Relaxed structures from a DFT study of the gas-phase ligand exchange Sn(C2H5)Cl + Zn(C2H5)2 → Sn(C2H5)2 + Zn(C2H5)Cl

They can include metastable forms and fragments. Learned potentials proposed many of the starting structures.

An intermediate (6 C, 1 Cl, 15 H, 1 Sn and 1 Zn atoms, singlet), relaxed in ωB97X-D3(BJ):
24
pbc="F F F"
Sn 0.173 -0.196 2.497
C 0.091 1.719 1.283
H -0.104 2.439 2.094
H -0.654 2.017 0.516
C 1.502 1.901 0.711
H 2.281 1.646 1.453
H 1.699 2.937 0.389
H 1.668 1.249 -0.162
Cl -2.375 -0.563 2.044
Zn -1.207 -0.024 0.129
C 0.612 -1.558 0.73
H 1.713 -1.483 0.801
H 0.439 -1.355 -0.346
C 0.147 -2.98 1.06
H 0.6 -3.735 0.395
H 0.405 -3.257 2.096
H -0.947 -3.073 0.974
C -1.528 0.26 -1.789
H -1.823 -0.704 -2.241
H -2.402 0.923 -1.91
C -0.318 0.842 -2.533
H -0.513 0.978 -3.611
H 0.569 0.191 -2.449
H -0.027 1.828 -2.133

An intermediate (6 C, 1 Cl, 15 H, 1 Sn and 1 Zn atoms, singlet), relaxed in ωB97X-D3(BJ):
24
pbc="F F F"
Sn -2.612 0.699 0.185
C -1.362 0.461 -1.619
H -2.099 0.297 -2.425
H -0.73 -0.445 -1.64
C -0.527 1.715 -1.896
H 0.28 1.832 -1.153
H -1.137 2.634 -1.853
H -0.052 1.691 -2.891
Cl -2.376 -1.756 0.738
Zn -0.228 -0.594 0.711
C 1.353 -1.652 0.225
H 1.877 -1.947 1.152
H 2.062 -1.002 -0.318
C 1.023 -2.896 -0.609
H 0.331 -3.569 -0.077
H 0.53 -2.632 -1.561
H 1.922 -3.484 -0.865
C -0.646 1.259 1.672
H -1.218 1.142 2.607
H -0.978 2.226 1.247
C 0.852 1.462 2.022
H 1.283 0.596 2.549
H 0.984 2.339 2.677
H 1.467 1.625 1.122
